First-principles data

| formula | space group | method | remark | mixing energy relative to SrGa6 and SrAl6 in the P4/mmm structure [meV per atom] |
|---|---|---|---|---|
| orthorhombic Al4Ga2Sr | Pmm2 | r2SCAN-L | doubtful: it includes the strain energy of another functional's geometry | -24.63 |